Simulation summary

formula, symmetry, system, method, remark, result
amorphous Ga-Zn oxide (Ga:Zn = 1:1), -, "18 O atoms (those within 4 Å of the defect) at an O vacancy holding two H (charge 0; as two H on metals; the missing O was bonded to 2 Ga and 1 Zn; nearest metals Ga at 1.8 Å, Zn at 2.0 Å, Zn at 3.0 Å, Zn at 3.1 Å and Ga at 3.2 Å)", r2SCAN, not checked against measurements; a learned potential made the glass; includes a lasting rearrangement of the glass, mean initial-state O 1s binding-energy shift (relative to the same atoms without the defect) 0.03 eV
α-cristobalite SiO2(101) with 4.9 single silanols per nm², -, "band of the O-C stretch of CH3 bonded to O (mixed with the bend of CH bonded to two C and Hf; 2 modes per cell) at the reacting site after the step O-H* + Hf(MeCp)2Me(OMe) → O-Hf(MeCp)2(OMe)* + CH4, 1.6 nm² cell", rev-vdW-DF2, such values missed their lab check in r2SCAN+rVV10; the product may have lower forms, harmonic wavenumber (intensity-weighted mean) 1037 cm-1
gallium aluminum antimonide GaAlSb2, No. 115, "K at an interstitial site (K_{i}), an ordered alloy", r²SCAN+rVV10, -, Bader charge of the K atom (defect charge +1) 0.61 e
gaseous CoCp(CO)(thf)⁻, -, "doublet, in loosely held pieces, anion of: carbonyl(cyclopentadienyl)(tetrahydrofuran)cobalt", ωB97X-D3(BJ), -, Hirshfeld charge on the Co atom -0.06 e; Hirshfeld spin population on the Co atom 1.33
β-Ga2O3, C2/m, "N on O's site next to Sn on Ga's site, charge +1, spin 1/2, on the Ga site with 6 O at a mean 2.00 Å and the O site with 3 Ga at a mean 1.87 Å, about Cs symmetry, nucleus: Ga with 4 O at 1.82 to 1.89 Å, 3.46 Å from the atom with the most spin, mean of 2 alike", PBEsol on HSE06 geometries, -, quadrupole coupling eQVzz/h of ⁶⁹Ga 19.7 MHz; net spin on the atom (in its Voronoi cell) -0.001 electrons
bare monoclinic HfO2(-111), -, "one impact of a neutral 25 eV F atom, incident along the normal, aimed at a point 0.1 Å from the highest Hf atom, on a line that passes 1.69 Å from O at the top and 0.10 Å from Hf 0.9 Å below the top, slab at 0 K, depths below the host's highest atom, negative above it", r²SCAN molecular dynamics, "the pseudopotentials make the closest collision's repulsion too high; one trajectory, not a mean", distance from the projectile to its nearest atom (at 0.6 fs) 3.50 Å; distance from the projectile to its nearest atom (at 4.5 fs) 2.96 Å; distance from the projectile to its nearest atom (at 8.4 fs) 2.47 Å; distance from the projectile to its nearest atom (at 12.3 fs) 2.05 Å; distance from the projectile to its nearest atom (at 16.2 fs) 1.45 Å; distance from the projectile to its nearest atom (at 19.2 fs) 1.23 Å
non-crystalline Ga-Zn oxide of metal composition Ga:Zn = 5:1, -, "Ga atom (bonded to 4 O; 3.97 Å from the defect) (the higher in coupling of 2 such) at an O vacancy (charge 0; the missing O was bonded to 3 Ga and 1 Zn; nearest metals Ga at 1.6 Å, Ga at 1.8 Å, Ga at 2.1 Å, Zn at 2.7 Å and Ga at 3.5 Å)", r2SCAN, such values missed their lab check; a learned potential made the glass, quadrupole coupling C_Q of ⁷¹Ga 24.4 MHz; field-gradient asymmetry η 0.46
tetragonal rutile SnO2, -, "substitutional Co on the Sn site (Co_{Sn}), charge -1, spin 2, about D2h symmetry, nucleus: Sn with 6 O at 2.05 to 2.09 Å, 3.68 Å from the atom with the most spin, mean of 4 alike", PBEsol on HSE06 geometries, the isotropic part lacks core polarization, isotropic ¹¹⁹Sn hyperfine coupling a -31.1 MHz; axial ¹¹⁹Sn hyperfine coupling b (A∥ = a + 2b) -1.65 MHz
gaseous AlMe(Me-amd), -, "name: (N,N'-dimethylacetamidinato)(methyl)aluminium", binary-encounter-Bethe (BEB) theory on Hartree-Fock orbitals with an ωB97M-V threshold, this method missed its lab check, peak total electron-impact ionization cross section 20.2 Å²
2H-AlN, -, "Mg–Ca complex (Mg_{Al}–Ca_{Al}), charge -1, spin 1/2, about Cs symmetry, nucleus: Al with 4 N at 1.88 to 1.90 Å, 3.22 Å from the atom with the most spin", HSE06, -, quadrupole coupling eQVzz/h of ²⁷Al 2.27 MHz; field-gradient asymmetry η 0.16; net spin on the atom (in its Voronoi cell) -0.002 electrons
bare α-Al2O3(0001), -, "surface Al atom (bonded to 3 O, and to Si of the adsorbate; 0.5 Å above the adsorbate-free surface's top heavy atom) beside intact adsorbed SiH2, coverage 0.73 per nm²", r²SCAN on r²SCAN+rVV10 geometries, "at best metastable, as a reacted form is lower", "Bader charge of Al (ground state) 2.34 e; Bader charge of Al (with the core hole, counting its charge) 2.16 e"
sinoite (Si2N2O), -, "substitutional C on the N site (C_{N}), net spin 0 μB at charge +1 and 1 μB at charge 0", r2SCAN, a lower electronic state was found; one charge would lose its carrier to a band; such values missed their lab check, "relaxation energy (charge +1, from the geometry of charge 0) 0.45 eV; Huang Rhys factor (charge +1, from the geometry of charge 0) 7.0; effective phonon energy (charge +1, along the +1/0 configuration coordinate) 40 meV; relaxation energy (charge 0, from the geometry of charge +1) 0.56 eV; Huang Rhys factor (charge 0, from the geometry of charge +1) 8.7; effective phonon energy (charge 0, along the +1/0 configuration coordinate) 47 meV"
Ti(CH3)2Cp2 adsorbed on Si-terminated C54-TiSi2(111) precovered with 8.8 Cl per nm², -, 1.82 nm² cell, rev-vdW-DF2, this method missed its lab check on clean surfaces; the surface itself rearranges; the layer rearranges into a lower form than its reference; may include a further rebuilding of the surface; it binds differently on the clean surface, change in adsorption energy from the clean surface (positive if weaker) -0.11 eV
transition state of the gas-phase ligand exchange Ti(N(CH3)2)2Cl2 + Si2H6 → TiH(N(CH3)2)2Cl + SiH3SiH2Cl, -, singlet path, ωB97X-D3(BJ), -, magnitude of the imaginary frequency 143 cm-1; Ti-Si distance (additional bond between the two reactants) 3.07 Å; Ti-Si Mayer bond order (additional bond between the two reactants) 0.20; total Hirshfeld charge on the first reactant's atoms 0.12 e
reaction WBr5(g) + SiH2Cl2(g) → W(SiHCl2)Br4(g) + HBr(g), -, -, transition-state theory with Eckart tunneling on ωB97M-V//ωB97X-D3(BJ), not checked against measurements; strong spin-orbit coupling is left out, "log10 of the rate constant in cm³ molecule⁻¹ s⁻¹ (100 °C, high-pressure limit) -30.5; log10 of the rate constant in cm³ molecule⁻¹ s⁻¹ (200 °C, high-pressure limit) -27.3; log10 of the rate constant in cm³ molecule⁻¹ s⁻¹ (300 °C, high-pressure limit) -25.1; log10 of the rate constant in cm³ molecule⁻¹ s⁻¹ (400 °C, high-pressure limit) -23.5"
gaseous SiI(OMe)2, -, name: iododimethoxosilicon, G0W0@ωB97X-D3(BJ)//ωB97X-D3(BJ), not checked against measurements, "binding energy of occupied level 19 (counted from the highest, with levels of like energy grouped) 22.7 eV; binding energy of occupied level 20 (counted from the highest, with levels of like energy grouped) 23.2 eV; binding energy of occupied level 21 (counted from the highest, with levels of like energy grouped) 31.4 eV; binding energy of occupied level 22 (counted from the highest, with levels of like energy grouped) 31.9 eV"